ordered Sn0.6Si0.4 (space group R-3m, rhombohedral) | optB88-vdW | density of states within about 0.2 eV of the Fermi level 0.058 states/eV per atom
CaAuAs (space group P-6m2), +1.5% uniaxial strain along [1-100] | r2SCAN | density of states within about 0.2 eV of the Fermi level 0.230 states/eV per atom | mean Fermi velocity 4.312 10⁵ m/s | energy relative to the unstrained cell 1.413 meV/atom | uniaxial stress, positive in tension 1.292 GPa
intermetallic TiCuAl4 (space group I4/mmm, tetragonal) | WC | density of states within about 0.2 eV of the Fermi level 0.941 states/eV per atom
LaNiPdAs2 (space group I-4m2), +0.5% biaxial strain in the (110) plane | LDA | density of states within about 0.2 eV of the Fermi level 0.392 states/eV per atom
CrB-type VB, (100)-plane biaxial strain: +2.4% | vdW-DF3-opt2 | density of states within about 0.2 eV of the Fermi level 0.333 states/eV per atom | mean Fermi velocity 3.879 10⁵ m/s | energy relative to the unstrained cell 19.56 meV/atom | mean in-plane stress, positive in tension 14.02 GPa
lanthanum platinum palladium phosphide La2PtPdP2 (space group P-6m2, hexagonal), (0001)-plane biaxial strain: -2% | LDA | density of states within about 0.2 eV of the Fermi level 0.478 states/eV per atom | mean in-plane stress, positive in tension -5.186 GPa
Nb2TiSiC4 (space group P3m1, trigonal), +1.5% shear deformation between [1-100] and [0001] | PBEsol | density of states within about 0.2 eV of the Fermi level 0.417 states/eV per atom | energy relative to the unstrained cell 0.501 meV/atom | shear stress 0.907 GPa
intermetallic IrNi (space group R-3m, rhombohedral) | HISS+SOC | density of states within about 0.2 eV of the Fermi level 0.700 states/eV per atom | mean Fermi velocity 5.704 10⁵ m/s
intermetallic Ta2MoPd (space group P4/mmm, tetragonal) | r2SCAN | density of states within about 0.2 eV of the Fermi level 0.790 states/eV per atom | mean Fermi velocity 4.373 10⁵ m/s | Drude plasma energy (mean over directions) 5.336 eV | Drude plasma energy (in the basal plane) 5.045 eV | Drude plasma energy (along c) 5.874 eV | resistivity times mean free path, ρλ (mean over directions) 8.843 10⁻¹⁶ Ω m²
intermetallic Ti2Nb (space group Cmcm, orthorhombic) | PBEsol | density of states within about 0.2 eV of the Fermi level 1.378 states/eV per atom
BaAgSi (space group P63/mmc) | AM05 | density of states within about 0.2 eV of the Fermi level 0.792 states/eV per atom
Ta3MoW4 (space group Cmmm) | HISS+SOC | density of states within about 0.2 eV of the Fermi level 0.447 states/eV per atom
intermetallic RuRhGa2 (space group P4/mmm, tetragonal), constrained to the RuRhAl2 lattice | rSCAN | density of states within about 0.2 eV of the Fermi level 0.288 states/eV per atom | mean Fermi velocity 7.345 10⁵ m/s
hafnium niobium carbide HfNb2C (space group Cmmm, orthorhombic) | LDA | density of states within about 0.2 eV of the Fermi level 0.554 states/eV per atom | mean Fermi velocity 3.382 10⁵ m/s
intermetallic TiTaNb2 (space group F-43m, cubic), constrained to the TiTaW2 lattice | vdW-DF3-opt2 | density of states within about 0.2 eV of the Fermi level 1.663 states/eV per atom | mean Fermi velocity 4.414 10⁵ m/s
intermetallic ZrAl2Ga (space group I4/mmm, tetragonal) | LDA | density of states within about 0.2 eV of the Fermi level 0.305 states/eV per atom | mean Fermi velocity 6.719 10⁵ m/s
intermetallic HfNi4Cu (space group F-43m, cubic) | optB86b-vdW | density of states within about 0.2 eV of the Fermi level 0.640 states/eV per atom
TaSn2S2Se4 (space group P3m1, trigonal) | rev-vdW-DF2 | density of states within about 0.2 eV of the Fermi level 0.316 states/eV per atom
MAX-phase Ti2CGe, (10-10)-plane biaxial strain: +1.5% | rev-vdW-DF2 | density of states within about 0.2 eV of the Fermi level 0.435 states/eV per atom | energy relative to the unstrained cell 6.207 meV/atom | mean in-plane stress, positive in tension 4.622 GPa
intermetallic BaScMg (space group Imma, orthorhombic) | HSE12s (remark: doubtful: the average over energy may be far from the value at the Fermi level itself, and can even change the other way) | density of states within about 0.2 eV of the Fermi level 0.977 states/eV per atom
Ti2MoGe2Si4 (space group C222, orthorhombic) | HSEsol | density of states within about 0.2 eV of the Fermi level 0.223 states/eV per atom
chromium nitride Cr3N (space group P-6m2, hexagonal), constrained to the Co3N lattice | LDA | density of states within about 0.2 eV of the Fermi level 1.252 states/eV per atom | mean Fermi velocity 2.237 10⁵ m/s
SnP3 (space group Pmm2) | HSEsol | density of states within about 0.2 eV of the Fermi level 0.215 states/eV per atom
hafnium titanium carbide Hf2TiC3 (space group I4/mmm, tetragonal), constrained to the Ta2TiC3 lattice | LDA | density of states within about 0.2 eV of the Fermi level 0.132 states/eV per atom
Hf2TaNbC4 (space group I4/mmm) | rev-vdW-DF2 | density of states within about 0.2 eV of the Fermi level 0.291 states/eV per atom
intermetallic Hf2VAu (space group P4/mmm, tetragonal), constrained to the Ti2VAu lattice | HSE06 | density of states within about 0.2 eV of the Fermi level 0.683 states/eV per atom | mean Fermi velocity 5.087 10⁵ m/s
GeSbS3 (space group R3m, rhombohedral) | HSE03+SOC | density of states within about 0.2 eV of the Fermi level 0.620 states/eV per atom
intermetallic PdRh2 (space group I4/mmm, tetragonal) | HSE06 | density of states within about 0.2 eV of the Fermi level 1.218 states/eV per atom | mean Fermi velocity 4.236 10⁵ m/s | shear modulus (Hill average) 101.2 GPa | Young's modulus (Hill average) 266.3 GPa | elastic constant C11 375.7 GPa | elastic constant C12 168.9 GPa
intermetallic PtIn4 (space group Pm-3m, cubic), constrained to the CoIn4 lattice | SOGGA | density of states within about 0.2 eV of the Fermi level 0.425 states/eV per atom
SrAg2PbS4 (space group I222), on the lattice of SrAg2GeS4 | r2SCAN | density of states within about 0.2 eV of the Fermi level 0.490 states/eV per atom
intermetallic TiAgAu (space group I4mm, tetragonal), constrained to the TiPtAu lattice | HSE06 | density of states within about 0.2 eV of the Fermi level 0.293 states/eV per atom | spin polarisation near the Fermi level 32.90 % | largest spin moment on one atom 0.606 μB
potassium nickel selenide KNi2Se2 (space group I4/mmm, tetragonal), at 12 GPa | mBEEF | density of states within about 0.2 eV of the Fermi level 0.871 states/eV per atom